First-principles data

Within r²SCAN+rVV10, a surface Si atom (bonded to 4 Si; 1.2 Å below the surface's top heavy atom; one of 8 alike) of Si(100)-(2×1) with two H atoms per dimer, one at each end is found to have a shortest bond length Si-Si of 2.35 Å and a longest bond length Si-Si of 2.38 Å.